compound	symmetry	system	functional	remark	highest saddle-point energy relative to the substitutional solute [eV]
Ta	Im-3m	migration of the Ag interstitial	PBEsol on r2SCAN geometries	the same calculation in r2SCAN missed its lab check	4.89
Ti	P6_3/mmc	migration of the Co interstitial	PBEsol on r2SCAN geometries	the same calculation in r2SCAN missed its lab check; a lower path may be missing	0.77